Computed values

When As at the Si position (As_Si) in BaAu3Si (space group P2_1/m) (1 in 6) is calculated with DFT-PBEsol, the density of electronic states g(E) within roughly 0.4 eV on either side of the Fermi level is 0.372 states/eV per atom.
We ran MS-B86bl on HfZrMoN3 (space group P-6m2) and found that its density of electronic states g(E) within roughly 0.4 eV on either side of the Fermi level is 0.524 states/eV per atom.
When HfTiPd4Al2(11-20) (space group P-6m2) (8.4 Å film) is calculated with PET-MAD-S 1.6 (machine-learned potential), the surface energy per unit area is 1.9 J/m2.
We ran DFT-PBEsol on LaAuZn2Si (space group Imm2) and found that its bulk modulus K is 102 GPa.